Computed values

Formula	Theory	r(B-F), leaving ligand, reactant geometry [angstrom]	Cumulative Wiberg-Mayer bond order of the leaving ligand to the remaining fragment	Relaxed force constant of the bond that breaks [N/m]	net Bader charge on the leaving group in the reactant [e]	Unrelaxed electronic dissociation energy [kJ mol⁻¹]
gas-phase reaction BF(OH)2 → B(OH)2 + F	PBE0-D3(BJ)	1.333	0.92	638	-0.84	698